orthorhombic NiFe(100) (space group Pmmn), film thickness 3.8 Å
functional: LDA
density of states within about 0.2 eV of the Fermi level: 1.172 states/eV per atom
spin polarisation near the Fermi level: -59.38 %
largest spin moment on one atom: 2.891 μB

trigonal PtSeTe (space group P3m1)
functional: PBE
remark: doubtful
density of states within about 0.4 eV of the Fermi level: 0.319 states/eV per atom